Within an NMR calculation (GIPAW in PBEsol, calibrated on measured shifts), GaV3O9 (space group C2/c) (element: O) is found to have a mean shift of ¹⁷O of 605 ppm.